C₁₄H₁₈Au₂Cl₄N₂ [C2/m] (under biaxial strain of +1.5% in the (001) plane) was studied in r2SCAN+D3(BJ) (remark: doubtful), where its m_e* equals 1.49 mₑ.